hydrogen-occupied oxygen vacancy (one H) in a-Ga-Sn-Zn-O, metal atomic ratio Ga:Sn:Zn = 1:2:4; DD-PBE0 (remark: a learned potential made the glass; not checked against measurements; leaves out levels buried in the valence band; some of its traps are shallow in r2SCAN, and may ionise in a larger cell); σ$_{sites}$ of the occupied KS defect level, charge -1 0.31 eV
O vacancy in amorphous In–Sn–Zn–O with a cation ratio In:Sn:Zn of 1:1:1; HISS (remark: a learned potential made the glass; leaves out levels buried in the valence band; some of its traps are shallow in r2SCAN, and may ionise in a larger cell); σ$_{sites}$ of the occupied KS defect level, charge 0 0.40 eV
interstitial H in amorphous In-Hf-Zn-O with an In:Hf:Zn atomic ratio of 3:1:2; HISS (remark: a learned potential made the glass; not checked against measurements; leaves out levels buried in the valence band; some of its traps are shallow in r2SCAN, and may ionise in a larger cell); standard deviation of the occupied single-particle (Kohn-Sham) defect level across sites, hydroxyl beside two trapped electrons, q = -1 0.46 eV
an O vacancy holding one H in amorphous In-Nb oxide (In:Nb = 5:1); HSE06 hybrid DFT (remark: a learned potential made the glass; not checked against measurements; leaves out levels buried in the valence band; some of its traps are shallow in r2SCAN, and may ionise in a larger cell); σ$_{sites}$ of the occupied KS defect level, charge -1 0.43 eV
H-occupied O vacancy in amorphous In-Ga oxide with In:Ga = 1:2; DD-PBE0 (remark: a learned potential made the glass; not checked against measurements; leaves out levels buried in the valence band; some of its traps are shallow in r2SCAN, and may ionise in a larger cell); σ$_{sites}$ of the occupied KS defect level, charge -1 0.37 eV